| compound | symmetry | case | method | mean nearest-neighbour (NN) spacing [angstrom] | extent of the slab's atomic coordinates along the surface normal [angstrom] | shortest interatomic distance d_min [angstrom] |
|---|---|---|---|---|---|---|
| Ir-Al compound Ir2Al9 | P21/c | (001)-oriented surface, slab thickness = 4.4 Å | PBE | 2.458 | 4.061 | 2.401 |
| InCu3O2 | R-3m | (0001) surface, 13.0 Å film | PBEsol | 1.931 | 10.59 | 1.821 |
| W5Mo2 | C2/m | (001) surface, 5.3 Å film | PBE | 2.584 | 4.214 | 2.571 |
| Li-Ir compound LiIr | P-6m2 | (11-20)-oriented surface, slab thickness = 6.6 Å | PBEsol | 2.566 | 5.987 | 2.504 |